Relaxed structures from a DFT study of these cases:
- the reaction Zr(OiPr)2* + F* + iPrOH(g) → Zr(OiPr)3* + HF(g) at the added Zr atom (originally bonded to 6 F) on β-ZrF4(100) with one added ZrF4 unit
- the reaction Zr(OiPr)3* + F* → ZrF(OiPr)3(g) at the added Zr atom (originally bonded to 6 F) on β-ZrF4(100) with one added ZrF4 unit
- the reaction Zr* + 4 F* → ZrF4(g) at the added Zr atom (originally bonded to 6 F) on β-ZrF4(100) with one added ZrF4 unit
- the reaction Zr* + 4 F* + 3 iPrOH(g) → ZrF(OiPr)3(g) + 3 HF(g) at the added Zr atom (originally bonded to 6 F) on β-ZrF4(100) with one added ZrF4 unit
- the etch reaction ZrF4(s) + 3 iPrOH(g) → ZrF(OiPr)3(g) + 3 HF(g) of bulk ZrF4 (C2/c)
- the added Zr atom (originally bonded to 6 F) carrying 2 OiPr (the surface has 2 F fewer) on β-ZrF4(100) with one added ZrF4 unit
- the added Zr atom (originally bonded to 6 F) carrying 3 OiPr (the surface has 3 F fewer) on β-ZrF4(100) with one added ZrF4 unit

They can include metastable forms and reference structures, such as a clean host or a free molecule. Learned potentials proposed many of the starting structures, and made any amorphous part.

A slab (C9F129H21O3Zr33), relaxed in r2SCAN+rVV10 with the first 54 atoms held:
195
Lattice="12.5928 0 0 3.1541 12.1914 0 0 0 35" pbc="T T F"
F 8.293 0.229 6.013
F 3.203 1.425 6
F 3.574 6.325 6.014
F 11.076 7.521 6
F 10.513 4.226 6.604
F 6.764 6.041 6.618
F 5.794 10.322 6.604
F 14.638 12.137 6.617
F 1.495 4.386 6.896
F 9.369 10.482 6.896
F 5.878 0.895 7.079
F 13.751 6.991 7.079
F 4.005 3.724 7.285
F 11.879 9.819 7.285
Zr 4.113 1.719 7.613
Zr 2.83 5.574 7.57
Zr 11.987 7.815 7.613
Zr 10.704 11.67 7.57
F 10.845 2.102 8.087
F 6.126 8.197 8.088
F 8.74 5.354 8.188
F 4.021 11.45 8.188
F 11.486 5.972 8.32
F 6.767 12.068 8.32
F 4.787 5.819 8.4
F 12.66 11.915 8.4
Zr 11.532 0.152 8.48
Zr 10.416 4.125 8.471
Zr 6.812 6.248 8.48
Zr 5.697 10.221 8.471
F 7.436 0.999 9.049
F 2.662 2.151 9
F 2.717 7.094 9.049
F 10.536 8.247 9.001
F 0.376 1.393 9.327
F 5.309 2.244 9.284
F 8.855 3.015 9.265
F 12.305 3.808 9.312
F 6.688 4.335 9.289
F 8.249 7.488 9.327
F 13.182 8.34 9.285
F 4.135 9.111 9.265
F 7.586 9.904 9.312
F 14.561 10.431 9.289
F 2.225 4.56 9.396
F 10.1 10.656 9.396
F 10.72 0.757 10.428
Zr 7.088 2.545 10.386
Zr 1.327 2.974 10.4
F 10.132 5.055 10.414
F 6.001 6.853 10.428
Zr 2.369 8.641 10.386
Zr 9.201 9.069 10.4
F 5.413 11.15 10.414
F 6.219 0.948 11.436
F 1.826 1.187 11.448
F 9.708 7.292 11.443
F 8.643 1.643 11.49
F 3.081 3.33 11.503
F 5.622 3.483 11.548
F 8.028 4.054 11.463
F 13.38 4.655 11.525
F 14.073 7.055 11.452
F 3.913 7.737 11.488
F 10.975 9.446 11.49
F 3.305 10.154 11.461
F 12.284 2.461 11.562
F 7.557 8.559 11.561
F 13.494 9.56 11.562
F 8.686 10.733 11.553
Zr 9.378 5.391 12.345
Zr 4.662 11.485 12.347
F 12.214 0.101 12.38
Zr 10.607 1.467 12.372
F 10.295 3.489 12.379
F 7.487 6.193 12.36
Zr 5.883 7.561 12.364
F 5.561 9.581 12.387
F 5.09 5.69 12.742
F 11.389 5.684 12.781
F 6.669 11.776 12.767
F 12.969 11.776 12.766
F 4.603 1.787 13.114
F 2.692 5.165 13.1
Zr 13.406 5.977 13.146
Zr 4.31 3.821 13.175
F 12.484 7.878 13.206
Zr 12.17 9.907 13.176
F 10.572 11.288 13.16
Zr 8.683 12.094 13.158
F 9.358 6.756 13.945
F 1.525 0.667 13.969
F 6.895 1.28 13.968
F 9.299 1.794 13.978
F 13.123 4.032 14.016
F 8.631 4.322 14.021
F 2.18 7.307 14.01
F 4.556 7.882 13.979
F 10.494 8.952 13.997
F 3.903 10.439 14.035
F 11.819 1.889 14.074
F 2.713 2.832 14.097
F 6.212 3.645 14.07
F 7.067 7.976 14.068
F 14.121 9.736 14.055
F 8.341 10.178 14.058
F 4.848 0.236 15.094
Zr 1 2.31 15.137
Zr 7.814 2.731 15.139
F 4.169 4.66 15.091
F 12.698 6.218 15.111
Zr 8.823 8.418 15.128
Zr 3.092 8.818 15.133
F 12.065 10.638 15.133
F 9.615 3.115 16.138
F 10.51 7.559 16.124
F 4.878 9.28 16.103
F 12.748 0.667 16.179
F 8.23 0.892 16.171
F 8.108 6.779 16.206
F 13.861 8.276 16.158
F 2.572 1.46 16.294
F 6.091 2.203 16.256
F 1.904 3.937 16.25
F 3.48 7.074 16.272
F 9.779 9.977 16.253
F 7.374 4.302 16.421
F 12.191 3.071 16.463
F 7.455 9.156 16.473
F 2.665 10.276 16.58
Zr 12.324 7.146 16.973
Zr 4.504 1.109 17.059
Zr 3.398 5.144 17.07
F 11.295 5.322 17.126
Zr 11.235 11.199 17.06
F 6.761 11.447 17.143
F 5.405 5.655 17.225
F 13.3 11.76 17.212
F 4.108 3.191 17.332
F 11.97 9.216 17.393
F 9.384 12.134 17.43
F 14.02 6.071 17.475
Zr 10.718 3.348 17.931
Zr 5.953 9.622 17.949
Zr 15.214 11.859 17.922
Zr 7.433 5.773 17.967
F 4.538 11.35 18.205
F 8.98 4.397 18.278
F 6.626 7.656 18.316
F 12.041 1.628 18.509
F 9.574 1.924 18.508
F 4.336 8.855 18.644
F 9.019 6.748 18.822
F 4.34 1.118 18.929
F 3.38 5.173 18.948
F 11.851 7.095 18.879
F 11.34 11.25 18.933
F 11.262 4.317 19.534
F 6.638 5.003 19.492
F 6.878 10.123 19.52
F 14.682 11.141 19.574
H 13.7 5.562 20.316
H 13.822 8.048 20.495
Zr 10.461 6.521 20.586
H 9.373 10.214 20.665
H 7.895 3.17 20.838
O 10.036 8.328 20.999
H 2.716 7.28 21.074
C 13.543 6.054 21.288
C 14.242 7.403 21.27
H 9.542 2.777 21.376
H 11.732 10.294 21.434
O 9.218 5.397 21.51
O 12.15 6.234 21.46
C 9.692 9.599 21.516
C 8.555 3.105 21.706
H 6.611 5.041 22.012
H 7.685 8.971 21.986
H 2.543 4.948 22.231
H 14.115 7.905 22.231
C 10.918 10.225 22.156
H 8.155 2.352 22.387
H 13.54 4.19 22.372
C 8.644 4.456 22.396
C 1.479 5.142 22.379
C 8.531 9.449 22.481
H 10.688 11.23 22.514
H 8.209 10.426 22.845
C 7.291 4.963 22.861
H 11.249 9.619 23.002
H 9.317 4.372 23.26
H 7.392 5.947 23.321
H 8.831 8.839 23.336
H 13.933 5.608 23.357
H 6.858 4.28 23.595

A slab (C9F129H21O3Zr33), relaxed in r2SCAN+rVV10 with the first 54 atoms held:
195
Lattice="12.5928 0 0 3.1541 12.1914 0 0 0 35" pbc="T T F"
F 8.293 0.229 6.013
F 3.203 1.425 6
F 3.574 6.325 6.014
F 11.076 7.521 6
F 10.513 4.226 6.604
F 6.764 6.041 6.618
F 5.794 10.322 6.604
F 14.638 12.137 6.617
F 1.495 4.386 6.896
F 9.369 10.482 6.896
F 5.878 0.895 7.079
F 13.751 6.991 7.079
F 4.005 3.724 7.285
F 11.879 9.819 7.285
Zr 4.113 1.719 7.613
Zr 2.83 5.574 7.57
Zr 11.987 7.815 7.613
Zr 10.704 11.67 7.57
F 10.845 2.102 8.087
F 6.126 8.197 8.088
F 8.74 5.354 8.188
F 4.021 11.45 8.188
F 11.486 5.972 8.32
F 6.767 12.068 8.32
F 4.787 5.819 8.4
F 12.66 11.915 8.4
Zr 11.532 0.152 8.48
Zr 10.416 4.125 8.471
Zr 6.812 6.248 8.48
Zr 5.697 10.221 8.471
F 7.436 0.999 9.049
F 2.662 2.151 9
F 2.717 7.094 9.049
F 10.536 8.247 9.001
F 0.376 1.393 9.327
F 5.309 2.244 9.284
F 8.855 3.015 9.265
F 12.305 3.808 9.312
F 6.688 4.335 9.289
F 8.249 7.488 9.327
F 13.182 8.34 9.285
F 4.135 9.111 9.265
F 7.586 9.904 9.312
F 14.561 10.431 9.289
F 2.225 4.56 9.396
F 10.1 10.656 9.396
F 10.72 0.757 10.428
Zr 7.088 2.545 10.386
Zr 1.327 2.974 10.4
F 10.132 5.055 10.414
F 6.001 6.853 10.428
Zr 2.369 8.641 10.386
Zr 9.201 9.069 10.4
F 5.413 11.15 10.414
F 14.051 7.054 11.427
F 11.032 9.439 11.396
F 6.19 0.982 11.455
F 1.845 1.195 11.456
F 8.64 1.62 11.486
F 3.097 3.367 11.493
F 5.618 3.502 11.547
F 8.04 4.021 11.469
F 9.712 7.303 11.46
F 3.92 7.734 11.507
F 7.548 8.557 11.549
F 3.323 10.138 11.475
F 8.677 10.732 11.543
F 12.293 2.452 11.568
F 13.409 4.636 11.557
F 13.52 9.572 11.578
Zr 9.381 5.381 12.332
F 7.49 6.164 12.29
F 12.232 0.096 12.352
Zr 10.609 1.463 12.368
F 10.306 3.479 12.358
Zr 5.889 7.559 12.364
F 5.585 9.597 12.415
Zr 4.674 11.487 12.351
F 5.088 5.704 12.818
F 11.387 5.682 12.782
F 6.68 11.815 12.766
F 13.006 11.776 12.778
F 10.599 11.35 12.972
Zr 12.139 9.923 13.119
F 4.63 1.797 13.191
Zr 4.308 3.81 13.174
F 2.685 5.182 13.219
Zr 13.393 5.993 13.172
F 12.435 7.892 13.201
Zr 8.698 12.097 13.175
F 2.215 7.457 13.82
F 10.384 9.03 13.79
F 1.503 0.612 13.996
F 9.291 1.793 13.976
F 2.624 2.799 13.975
F 6.273 3.625 14.039
F 13.053 4.021 14.035
F 8.678 4.312 14.011
F 9.339 6.708 13.956
F 7.143 7.877 14.012
F 4.637 7.956 14.04
F 8.343 10.225 14.034
F 6.907 1.218 14.081
F 11.803 1.837 14.092
F 13.98 9.766 14.144
F 3.877 10.409 14.072
Zr 0.985 2.312 15.129
F 4.194 4.435 15.131
F 12.881 6.251 15.114
Zr 8.882 8.404 15.076
Zr 3.041 8.798 15.102
F 11.847 10.817 15.073
F 4.886 0.241 15.167
Zr 7.854 2.758 15.161
F 10.764 7.662 15.755
F 3.514 6.915 16.047
F 7.216 9.201 16.069
F 2.666 1.438 16.229
F 9.639 3.1 16.157
F 1.93 3.823 16.228
F 14.023 8.203 16.227
F 9.694 9.963 16.241
F 0.228 0.68 16.252
F 8.261 0.919 16.264
F 6.121 2.317 16.32
F 7.523 4.402 16.388
F 15.03 10.426 16.415
F 12.185 3.058 16.5
F 8.341 6.975 16.484
F 4.604 9.158 16.488
Zr 3.37 5.124 17.046
Zr 11.169 11.17 17.022
Zr 4.55 1.208 17.064
F 5.431 5.526 17.117
Zr 12.347 7.232 17.12
F 12.146 9.397 17.104
F 11.491 5.386 17.255
F 6.85 11.498 17.262
F 14.092 5.936 17.368
F 6.278 0.013 17.478
F 4.058 3.185 17.48
F 13.079 11.762 17.659
Zr 6.132 9.681 17.831
Zr 15.164 11.81 17.885
Zr 10.728 3.49 17.982
Zr 7.34 5.821 18.003
F 6.218 7.621 18.007
F 4.495 11.186 18.039
F 9.224 4.932 18.198
F 10.524 7.684 18.165
F 8.084 9.462 18.395
F 11.752 1.518 18.464
F 9.339 2.375 18.695
F 10.652 10.389 18.843
F 4.4 1.115 18.95
F 3.528 5.386 18.912
F 13 7.631 18.857
F 6.686 4.476 19.161
F 11.628 4.006 19.573
O 8.19 6.928 19.646
F 14.92 10.988 19.566
F 5.705 9.598 19.68
Zr 9.563 8.636 19.809
H 7.413 11.375 20.537
H 6.545 0.097 20.798
H 13.254 9.236 20.83
H 8.184 4.434 20.903
H 5.948 5.855 20.92
O 10.933 7.996 20.944
O 8.695 9.857 20.996
H 9.719 5.305 21.109
C 7.983 6.583 21.066
H 6.096 7.617 21.119
H 12.598 6.898 21.308
C 8.667 5.274 21.4
C 6.51 6.651 21.409
C 8.034 11.048 21.381
H 8.486 7.379 21.642
C 9.067 12.121 21.671
C 12.047 7.722 21.776
C 12.932 8.953 21.831
H 5.421 0.873 21.917
H 12.386 9.788 22.279
H 6.414 9.977 22.312
H 13.82 8.755 22.434
H 8.616 5.108 22.478
H 6.385 6.533 22.487
H 9.699 11.821 22.51
C 7.138 10.751 22.569
H 6.593 11.647 22.867
H 10.906 6.42 23.069
C 11.546 7.299 23.145
H 7.738 10.409 23.416
H 10.976 8.111 23.603
H 12.387 7.055 23.797

A slab (C9F129H21O3Zr33), relaxed in r2SCAN+rVV10 with the first 54 atoms held:
195
Lattice="12.5928 0 0 3.1541 12.1914 0 0 0 35" pbc="T T F"
F 8.293 0.229 6.013
F 3.203 1.425 6
F 3.574 6.325 6.014
F 11.076 7.521 6
F 10.513 4.226 6.604
F 6.764 6.041 6.618
F 5.794 10.322 6.604
F 14.638 12.137 6.617
F 1.495 4.386 6.896
F 9.369 10.482 6.896
F 5.878 0.895 7.079
F 13.751 6.991 7.079
F 4.005 3.724 7.285
F 11.879 9.819 7.285
Zr 4.113 1.719 7.613
Zr 2.83 5.574 7.57
Zr 11.987 7.815 7.613
Zr 10.704 11.67 7.57
F 10.845 2.102 8.087
F 6.126 8.197 8.088
F 8.74 5.354 8.188
F 4.021 11.45 8.188
F 11.486 5.972 8.32
F 6.767 12.068 8.32
F 4.787 5.819 8.4
F 12.66 11.915 8.4
Zr 11.532 0.152 8.48
Zr 10.416 4.125 8.471
Zr 6.812 6.248 8.48
Zr 5.697 10.221 8.471
F 7.436 0.999 9.049
F 2.662 2.151 9
F 2.717 7.094 9.049
F 10.536 8.247 9.001
F 0.376 1.393 9.327
F 5.309 2.244 9.284
F 8.855 3.015 9.265
F 12.305 3.808 9.312
F 6.688 4.335 9.289
F 8.249 7.488 9.327
F 13.182 8.34 9.285
F 4.135 9.111 9.265
F 7.586 9.904 9.312
F 14.561 10.431 9.289
F 2.225 4.56 9.396
F 10.1 10.656 9.396
F 10.72 0.757 10.428
Zr 7.088 2.545 10.386
Zr 1.327 2.974 10.4
F 10.132 5.055 10.414
F 6.001 6.853 10.428
Zr 2.369 8.641 10.386
Zr 9.201 9.069 10.4
F 5.413 11.15 10.414
F 6.217 0.948 11.434
F 1.827 1.188 11.448
F 9.709 7.293 11.445
F 8.643 1.643 11.488
F 3.08 3.332 11.503
F 5.623 3.483 11.549
F 8.028 4.055 11.461
F 13.38 4.655 11.528
F 14.073 7.056 11.454
F 3.914 7.738 11.487
F 10.977 9.447 11.486
F 3.305 10.154 11.46
F 12.284 2.462 11.562
F 7.558 8.559 11.563
F 13.495 9.561 11.562
F 8.687 10.731 11.554
Zr 9.378 5.391 12.344
Zr 4.662 11.484 12.345
F 12.215 0.101 12.378
Zr 10.606 1.467 12.372
F 10.295 3.49 12.379
F 7.488 6.194 12.358
Zr 5.884 7.561 12.365
F 5.562 9.581 12.389
F 5.09 5.69 12.739
F 11.388 5.683 12.786
F 6.67 11.776 12.765
F 12.97 11.775 12.766
F 4.602 1.788 13.114
F 2.691 5.166 13.103
Zr 13.404 5.977 13.15
Zr 4.311 3.823 13.175
F 12.481 7.877 13.206
Zr 12.169 9.906 13.173
F 10.572 11.29 13.158
Zr 8.683 12.095 13.158
F 9.356 6.754 13.949
F 1.529 0.665 13.966
F 6.894 1.286 13.963
F 9.298 1.796 13.974
F 13.123 4.032 14.017
F 8.624 4.325 14.016
F 2.18 7.309 14.006
F 4.556 7.878 13.977
F 10.488 8.953 13.99
F 3.899 10.437 14.031
F 11.821 1.887 14.072
F 2.714 2.833 14.097
F 6.21 3.649 14.073
F 7.069 7.969 14.076
F 14.118 9.735 14.056
F 8.34 10.178 14.062
F 4.852 0.237 15.093
Zr 1.004 2.308 15.133
Zr 7.812 2.736 15.138
F 4.169 4.661 15.094
F 12.708 6.222 15.119
Zr 8.827 8.417 15.131
Zr 3.09 8.815 15.129
F 12.061 10.635 15.129
F 9.619 3.131 16.115
F 10.526 7.564 16.117
F 4.881 9.28 16.088
F 12.755 0.664 16.174
F 8.229 0.895 16.161
F 8.136 6.782 16.237
F 13.863 8.274 16.163
F 2.576 1.462 16.292
F 6.091 2.202 16.255
F 1.904 3.942 16.252
F 3.478 7.07 16.269
F 9.78 9.973 16.259
F 7.376 4.3 16.434
F 12.196 3.067 16.454
F 7.453 9.151 16.473
F 2.669 10.271 16.574
Zr 12.326 7.148 16.989
Zr 4.506 1.107 17.059
Zr 3.399 5.142 17.072
F 11.311 5.322 17.125
Zr 11.241 11.205 17.054
F 6.762 11.445 17.136
F 5.408 5.656 17.235
F 13.31 11.766 17.176
F 4.11 3.19 17.331
F 11.977 9.225 17.399
F 9.388 12.134 17.432
F 14.019 6.079 17.499
Zr 10.722 3.341 17.911
Zr 5.943 9.621 17.937
Zr 15.211 11.855 17.912
Zr 7.431 5.774 17.986
F 4.537 11.349 18.194
F 9.011 4.43 18.266
F 6.617 7.657 18.32
F 12.029 1.62 18.502
F 9.556 1.924 18.458
F 4.322 8.85 18.62
F 4.334 1.114 18.928
F 8.977 6.754 18.918
F 11.778 7.114 18.885
F 11.386 11.291 18.919
F 3.385 5.164 18.951
F 11.302 4.268 19.519
F 6.647 4.966 19.497
F 6.842 10.137 19.517
F 14.677 11.132 19.561
H 13.656 5.442 20.199
H 13.906 7.912 20.445
Zr 10.459 6.449 20.634
H 8.008 3.012 20.685
H 9.101 10.609 20.685
H 2.78 7.06 20.954
H 9.677 2.612 21.141
C 13.561 5.909 21.191
C 14.32 7.226 21.187
O 9.994 8.168 21.311
O 12.186 6.148 21.427
H 10.732 10.702 21.373
C 8.694 2.891 21.525
O 9.282 5.214 21.499
H 7.44 8.91 21.629
C 9.683 10.521 21.605
H 2.548 4.709 22.034
H 6.722 4.762 22.076
H 8.331 2.074 22.151
H 13.522 4.009 22.21
C 1.499 4.939 22.23
H 14.245 7.704 22.165
C 9.497 9.143 22.212
C 8.778 4.179 22.325
H 9.339 11.29 22.299
C 8.045 8.836 22.534
C 7.431 4.596 22.889
H 7.949 7.829 22.941
H 9.492 4.044 23.149
H 10.098 9.07 23.128
H 1.416 5.375 23.228
H 7.657 9.546 23.267
H 7.037 3.818 23.545
H 7.525 5.517 23.465

A slab (C9F129H21O3Zr33), relaxed in r2SCAN+rVV10 with the first 54 atoms held:
195
Lattice="12.5928 0 0 3.1541 12.1914 0 0 0 35" pbc="T T F"
F 8.293 0.229 6.013
F 3.203 1.425 6
F 3.574 6.325 6.014
F 11.076 7.521 6
F 10.513 4.226 6.604
F 6.764 6.041 6.618
F 5.794 10.322 6.604
F 14.638 12.137 6.617
F 1.495 4.386 6.896
F 9.369 10.482 6.896
F 5.878 0.895 7.079
F 13.751 6.991 7.079
F 4.005 3.724 7.285
F 11.879 9.819 7.285
Zr 4.113 1.719 7.613
Zr 2.83 5.574 7.57
Zr 11.987 7.815 7.613
Zr 10.704 11.67 7.57
F 10.845 2.102 8.087
F 6.126 8.197 8.088
F 8.74 5.354 8.188
F 4.021 11.45 8.188
F 11.486 5.972 8.32
F 6.767 12.068 8.32
F 4.787 5.819 8.4
F 12.66 11.915 8.4
Zr 11.532 0.152 8.48
Zr 10.416 4.125 8.471
Zr 6.812 6.248 8.48
Zr 5.697 10.221 8.471
F 7.436 0.999 9.049
F 2.662 2.151 9
F 2.717 7.094 9.049
F 10.536 8.247 9.001
F 0.376 1.393 9.327
F 5.309 2.244 9.284
F 8.855 3.015 9.265
F 12.305 3.808 9.312
F 6.688 4.335 9.289
F 8.249 7.488 9.327
F 13.182 8.34 9.285
F 4.135 9.111 9.265
F 7.586 9.904 9.312
F 14.561 10.431 9.289
F 2.225 4.56 9.396
F 10.1 10.656 9.396
F 10.72 0.757 10.428
Zr 7.088 2.545 10.386
Zr 1.327 2.974 10.4
F 10.132 5.055 10.414
F 6.001 6.853 10.428
Zr 2.369 8.641 10.386
Zr 9.201 9.069 10.4
F 5.413 11.15 10.414
F 14.052 7.054 11.428
F 11.032 9.439 11.396
F 6.191 0.982 11.456
F 1.845 1.195 11.456
F 8.64 1.622 11.486
F 3.097 3.367 11.493
F 5.618 3.502 11.547
F 8.04 4.022 11.468
F 9.713 7.303 11.46
F 3.919 7.735 11.506
F 7.548 8.556 11.549
F 3.322 10.139 11.475
F 8.677 10.732 11.544
F 12.293 2.452 11.568
F 13.408 4.636 11.558
F 13.52 9.572 11.578
Zr 9.38 5.381 12.332
F 7.489 6.164 12.292
F 12.232 0.097 12.353
Zr 10.609 1.463 12.368
F 10.306 3.479 12.36
Zr 5.888 7.558 12.365
F 5.584 9.596 12.416
Zr 4.673 11.487 12.351
F 5.087 5.704 12.818
F 11.387 5.682 12.782
F 6.68 11.814 12.766
F 13.007 11.777 12.778
F 10.6 11.35 12.972
Zr 12.139 9.924 13.119
F 4.629 1.796 13.19
Zr 4.307 3.809 13.173
F 2.684 5.182 13.219
Zr 13.393 5.993 13.173
F 12.434 7.893 13.203
Zr 8.697 12.097 13.175
F 2.213 7.458 13.82
F 10.383 9.03 13.79
F 1.504 0.612 13.996
F 9.29 1.793 13.975
F 2.624 2.799 13.974
F 6.272 3.624 14.039
F 13.052 4.02 14.036
F 8.675 4.313 14.008
F 9.34 6.706 13.957
F 7.143 7.879 14.011
F 4.636 7.957 14.039
F 8.344 10.227 14.036
F 6.907 1.217 14.082
F 11.802 1.837 14.093
F 13.979 9.768 14.145
F 3.875 10.411 14.071
Zr 0.986 2.312 15.13
F 4.194 4.436 15.128
F 12.882 6.25 15.115
Zr 8.882 8.403 15.076
Zr 3.04 8.799 15.101
F 11.846 10.817 15.073
F 4.884 0.242 15.168
Zr 7.854 2.758 15.16
F 10.765 7.662 15.756
F 3.514 6.917 16.043
F 7.216 9.201 16.069
F 2.666 1.439 16.231
F 9.641 3.102 16.152
F 1.93 3.826 16.226
F 14.024 8.204 16.228
F 9.694 9.962 16.242
F 0.228 0.682 16.253
F 8.26 0.92 16.264
F 6.12 2.319 16.321
F 7.524 4.401 16.386
F 15.03 10.426 16.416
F 12.186 3.059 16.503
F 8.341 6.975 16.483
F 4.604 9.158 16.486
Zr 3.374 5.127 17.042
Zr 11.168 11.169 17.023
Zr 4.55 1.21 17.065
F 5.435 5.529 17.105
Zr 12.348 7.233 17.121
F 12.146 9.397 17.104
F 11.493 5.385 17.261
F 6.85 11.497 17.264
F 14.094 5.937 17.37
F 6.277 0.013 17.48
F 4.057 3.19 17.482
F 13.079 11.762 17.659
Zr 6.132 9.68 17.83
Zr 15.163 11.811 17.885
Zr 10.725 3.489 17.981
Zr 7.339 5.821 18
F 6.216 7.621 18.007
F 4.493 11.186 18.038
F 9.222 4.931 18.197
F 10.525 7.684 18.166
F 8.083 9.459 18.397
F 11.75 1.519 18.467
F 9.333 2.371 18.685
F 10.651 10.389 18.843
F 3.546 5.404 18.905
F 13.001 7.634 18.857
F 4.397 1.118 18.95
F 6.68 4.472 19.151
F 11.607 4.002 19.583
O 8.188 6.926 19.644
F 14.918 10.987 19.565
F 5.703 9.598 19.678
Zr 9.562 8.632 19.811
H 7.413 11.369 20.521
H 6.543 0.096 20.79
H 8.162 4.429 20.9
H 5.933 5.864 20.892
O 10.926 7.983 20.949
H 13.257 9.201 20.853
O 8.695 9.855 20.997
H 9.7 5.293 21.111
C 7.971 6.579 21.064
H 6.089 7.623 21.112
H 12.578 6.857 21.287
C 8.648 5.267 21.398
C 6.495 6.652 21.395
C 8.029 11.049 21.371
H 8.473 7.372 21.643
C 9.059 12.125 21.66
C 12.04 7.679 21.772
C 12.94 8.897 21.849
H 5.411 0.878 21.897
H 12.41 9.727 22.324
H 6.408 9.979 22.302
H 13.831 8.673 22.439
H 8.592 5.101 22.476
H 6.359 6.523 22.471
H 9.686 11.832 22.505
C 7.127 10.759 22.555
H 6.575 11.657 22.839
H 10.884 6.369 23.044
C 11.538 7.236 23.135
H 7.721 10.431 23.411
H 10.984 8.047 23.613
H 12.378 6.965 23.777
